PET-MAD-S 1.6 (machine-learned potential) run on SnZnTaMg (#2) finished: bulk modulus = 102 GPa
DFT (r2SCAN) run on wurtzite InAs finished: bulk modulus = 58 GPa [experimental value: InAs (F-43m): bulk modulus = 58.4 GPa]
DFT (r2SCAN) run on ordered Ga₀.₄Al₀.₆N (#44) finished: bulk modulus = 206 GPa
GFN1-xTB (tight binding) run on ordered Si₀.₅Ge₀.₄Sn₀.₁ (#5) finished: bulk modulus = 79 GPa
PET-OMat-S (machine-learned potential) run on In₄RuLa (#51) finished: bulk modulus = 70 GPa
MACE-MPA-0 (machine-learned potential) run on PdTa₂ (#69) finished: bulk modulus = 192 GPa
hybrid DFT (HSE06) run on TiIrGa5 (P4/mmm) finished: bulk modulus = 124 GPa
PET-OMat-S (machine-learned potential) run on Co3Pt3Ni2 (Immm) finished: bulk modulus = 157 GPa